Calculated properties

[ωB97X-D3(BJ)] exchange reaction TiF4(g) + Al(CH3)2Cl(g) → TiClF3(g) + Al(CH3)2F(g): interatomic distance R(Ti-Cl) of the newly created bond in the first product = 2.17 angstrom, Mayer bond order (MBO) of the newly formed Ti–Cl bond in the first product = 1.12, Hirshfeld stockholder charge on the first product's titanium atom = 0.74 e, length of the new aluminum–fluorine bond in the second reaction product = 1.67 angstrom, Mayer bond order of the new Al-F bond in the second product = 1.06, Hirshfeld atomic charge of Al in the second reaction product = 0.65 e
[ωB97X-D3(BJ)] gaseous TiCl3(NCO), name: trichloro(isocyanato)titanium: titanium–chlorine distance (centre to ligand) = 2.163 angstrom, titanium–nitrogen distance = 1.847 angstrom, Cl–Ti–Cl angle = 110 degrees, ∠Cl–Ti–N = 109 degrees
[ωB97X-D3(BJ)] gaseous TiCl3(NMe2)⁻, doublet, anion of: trichloro(dimethylamido)titanium: titanium–chlorine distance (centre to ligand) = 2.322 angstrom, titanium–nitrogen distance = 1.901 angstrom, smallest ∠(Cl–Ti–Cl) = 109 degrees, widest angle at titanium between two Ti–Cl bonds = 114 degrees, smallest Cl–Ti–N bond angle = 104 degrees, widest Cl–Ti–N angle = 110 degrees
[ωB97X-D3(BJ)] gaseous TiClBr2⁻, triplet, anion of: dibromochlorotitanium: titanium–chlorine distance = 2.324 angstrom, titanium–bromine distance (centre to ligand) = 2.497 angstrom, Br–Ti–Br angle = 112 degrees, ∠Br–Ti–Cl = 124 degrees
[ωB97X-D3(BJ)] the product complex of the gas-phase abstraction TiCpCl3 + SiH3 → TiCpCl2 + SiH3Cl, doublet: distance between the Ti and Cl atoms whose bond is broken in the reaction = 2.57 angstrom, Mayer bond order of the reaction's scissile Ti–Cl bond = 0.38, Si-Cl internuclear distance for the bond formed in going from reactants to products = 2.11 angstrom, Mayer bond order (MBO) of the Si–Cl bond created during the reaction = 0.90